First-principles data

formula	case	theory	remark	result
gaseous NiCl2(C2H4)	name: dichloro(ethylene)nickel	B2GP-PLYP-D3(BJ)//ωB97X-D3(BJ)	not checked against measurements; spin-contaminated; this method's vertical and adiabatic electronic energies are in an impossible order, so at least one is poor	adiabatic electron affinity 2.75 eV
gaseous GaCpMe2	name: (cyclopentadienyl)dimethylgallium	PBE0-D3(BJ)//ωB97X-D3(BJ)	not checked against measurements	adiabatic electron affinity 0.15 eV; anion vertical detachment energy 1.18 eV
gaseous MgCp(SiMe3)	name: (cyclopentadienyl)(trimethylsilyl)magnesium	B2GP-PLYP-D3(BJ)//ωB97X-D3(BJ)	not checked against measurements; the ion is at best metastable	adiabatic electron affinity -0.02 eV; anion vertical detachment energy 0.49 eV
gaseous AlCl2(iPr-amd)	name: dichloro(N,N'-diisopropylacetamidinato)aluminium	r2SCAN-D4//ωB97X-D3(BJ)	not checked against measurements; the ion is at best metastable; a dipole-bound anion wouldn't show in this basis	adiabatic electron affinity 0.07 eV
gaseous Zr(SH)	name: (sulfanyl)zirconium	r2SCAN-D4//ωB97X-D3(BJ)	not checked against measurements; a ground state's spin is unsure; the neutral has a lower form; this method's vertical and adiabatic electronic energies are in an impossible order, so at least one is poor	adiabatic electron affinity (the anion is rearranged) 2.55 eV
gaseous Zr(NHMe)(NMe2)3	name: tris(dimethylamido)(methylamido)zirconium	PBE0-D3(BJ)//ωB97X-D3(BJ)	not checked against measurements; the ion is at best metastable	adiabatic electron affinity -0.40 eV; anion vertical detachment energy 0.40 eV
gaseous ZrCp(NMe2)	name: (cyclopentadienyl)(dimethylamido)zirconium	CCSD(T)//ωB97X-D3(BJ)	not checked against measurements; a ground state's spin is unsure	adiabatic electron affinity 0.33 eV; anion vertical detachment energy 0.34 eV
gaseous V(NHMe)3	name: tris(methylamido)vanadium	ωB97M-V//ωB97X-D3(BJ)	not checked against measurements	adiabatic electron affinity 0.48 eV
gaseous Sn(OH)(iPr-amd)	name: (N,N'-diisopropylacetamidinato)(hydroxo)tin	r2SCAN-D4//ωB97X-D3(BJ)	not checked against measurements; the ion is at best metastable; a dipole-bound anion wouldn't show in this basis	adiabatic electron affinity 0.06 eV
gaseous Ti(CH2Ph)Cl2	name: (benzyl)dichlorotitanium	ωB97M-V//ωB97X-D3(BJ)	not checked against measurements	adiabatic electron affinity 1.52 eV
gaseous MoO2	name: molybdenum dioxide	CCSD(T)//ωB97X-D3(BJ)	-	adiabatic electron affinity 2.07 eV
gaseous TiO	name: titanium monoxide	CCSD(T)//ωB97X-D3(BJ)	-	adiabatic electron affinity 1.32 eV